Simulation summary

| crystal | symmetry | system | functional | remark | result |
|---|---|---|---|---|---|
| amorphous Ga-Zn-O with Ga:Zn = 1:1 | - | Zn atom (bonded to 4 O; to 5 O without the defect; 3.27 Å from the defect) at interstitial H (charge +1; as a hydroxyl; nearest metals Ga at 2.4 Å, Ga at 2.6 Å, Zn at 2.6 Å, Zn at 2.6 Å and Zn at 2.6 Å) | LAK on r²SCAN geometries | such values missed their lab check; a learned potential made the glass; includes a lasting rearrangement of the glass | ⁶⁷Zn C_Q -22.0 MHz |
| La5B2N6 | C2/m, No. 12 | r2SCAN structure, axes b < c < a | r²SCAN + Boltzmann transport with a constant mean free path | this method missed its lab check; so anisotropic that a polycrystal's value can lie far from the mean | apparent carrier concentration from the magnitude of the mean Hall coefficient at 295 K 0.271 ×10²² cm⁻³; ratio of Hall mobility to mean free path (in nm) at 295 K 3.48 cm2/V·s |
| Si(100)-(2×1):Cl with Cl–Si–Si–Cl dimers | - | surface Si atom (bonded to Cl and 3 Si; 1.9 Å below the adsorbate-free surface's top heavy atom) beside reacted Zr(NMe2)4 (split into C6H18ClN3Zr (with Cl from the slab, with no bond to the surface) and C2H6N (on Si)), coverage 0.85 per nm² | HSE06 ΔSCF on r²SCAN+rVV10 geometries | its lab check passed, but had no case like this; other products may be lower; less sure, as electrons probably drifted into a level that the hole pulls down | Si 2p3/2 core ionization energy (relative to the vacuum level of the surface with no adsorbate, calibrated using one experimental peak) 106.07 eV; Si 2p3/2 binding energy shift relative to the substrate peak 1.00 eV |
| GeSi3 | P-4m2, No. 115 | H_{i} defect, an ordered alloy | DFT (r2SCAN) | - | r_min(H–Si), charge state q = +1 1.58 angstrom; r_min(H–Si), charge state q = -1 1.67 angstrom |
| Ta(CH3O)(NH)* → Ta(CH3O)* + NH* on the N-terminated ε-TaN(10-11) surface | - | - | harmonic transition-state theory on optB88-vdW//rev-vdW-DF2 | the same calculation in rev-vdW-DF2 missed its lab check on barriers; the saddle has no imaginary mode on a rigid slab | 200 °C forward rate constant, log10(k/s⁻¹) 4.7; 300 °C forward rate constant, log10(k/s⁻¹) 6.1; 400 °C forward rate constant, log10(k/s⁻¹) 7.0; log10 of the reverse reaction rate per site in s⁻¹ at unit coverages and 300 °C 7.8 |
| amorphous InGaZnO4 of low density (5.24 g/cm³) | - | O atom (bonded to 1 In and 3 Zn at 1.89 to 2.40 Å), defect-free, quenched sample 3 | r²SCAN with semicore states | such values missed their lab check; a learned potential made the glass | C_Q (e²qQ/h) of ¹⁷O 2.77 MHz |
| OsF5⁻ formation by electron attachment to gas-phase OsF6 with loss of a neutral fluorine atom | - | - | B2GP-PLYP-D3(BJ)//ωB97X-D3(BJ) | not checked against measurements | minimum energy thermochemically required for the reaction at 0 K -0.62 eV |
| isolated slab with 5 metal-atom layers built from bulk P42/nmc ZrO2 in the (101) orientation | - | indexed on a 3.6 × 3.6 × 5.2 Å cell, with 2 H2O taken up on each face per 45 Å² cell | r²SCAN+rVV10 | not checked against measurements | E_rel w.r.t. monoclinic P21/c bulk and H2O(g) at 0 K 182.6 meV per cation; bulk energy difference ΔE, parent phase minus monoclinic (P21/c) phase 60.9 meV per cation |
| gas-phase DEA channel GeH3(NH2) + e⁻ → GeH3⁻ + NH2 | - | - | B2GP-PLYP-D3(BJ)//ωB97X-D3(BJ) | not checked against measurements | minimum energy thermochemically required for the reaction at 0 K 2.01 eV |
| bare bixbyite Sc2O3(111) | - | reaction Sc* + TiCl4(g) → [1 Ti in Sc's place, with 1 Cl adsorbed]* + ScCl3(g) at a top Sc atom (originally bonded to 5 O), 1.67 nm² cell | ωB97M-V//r²SCAN+rVV10 | not checked against measurements | reaction energy for the conversion step -1.12 eV |
| a free-standing (010) film of 6 cation layers cut from polar orthorhombic (Pca21) HfO2 | - | polar axis c, at -3% biaxial strain, bare | r²SCAN+rVV10 | not checked against measurements | polar displacement at the film center normalized to the bulk value (along the bulk polar direction) 88 %; mid-film cation–anion polar displacement (in-plane magnitude) 0.282 angstrom; out-of-plane polar displacement of cations relative to anions at the film centre (magnitude) 0.000 angstrom |
| gas-phase dissociative electron attachment e⁻ + BBr3(NCMe) → BBr2(NCMe) + Br⁻ | - | NCMe: acetonitrile | B2GP-PLYP-D3(BJ)//ωB97X-D3(BJ) | not checked against measurements | minimum energy thermochemically required for the reaction at 0 K -0.27 eV |